Calculated properties

- fluorinated α-Al2O3(0001), with 10.2 F per nm², reaction Al(py)* + 3 F* → Al vacancy + AlF3(py)(g) (py = pyridine) at a top Al atom (originally bonded to 3 F and 3 O), in a rebuilt form of the surface, 1.37 nm² cell: HSE06-D3(BJ)//r2SCAN+rVV10 (remark: not checked against measurements; a state may be metastable; the starting site has a lower form; the surface has many rebuilt forms, and lower ones may exist) desorption energy (E_des) of the etch product 5.05 eV
- amorphous indium gallium oxide with an atomic In:Ga ratio of 3:1, O atom (bonded to 4 In; 2.71 Å from the defect) at interstitial H (charge -1; as a hydroxyl; nearest metals In at 2.6 Å, In at 2.6 Å, In at 2.6 Å, In at 2.8 Å and In at 3.1 Å): r2SCAN (remark: not checked against measurements; a learned potential made the glass; it may ionize in a larger cell; metals trap two of the electrons, and in HSE06 such forms are almost never as stable as charge +1; includes a lasting rearrangement of the glass; without the cell's charged background, about 0.2 eV higher per unit of positive charge; with the core hole its sign may differ) initial-state chemical shift of the O 1s binding energy from its mean in the defect-free film -0.58 eV, O 1s BE shift (initial state only, same atom, defective minus pristine) -0.56 eV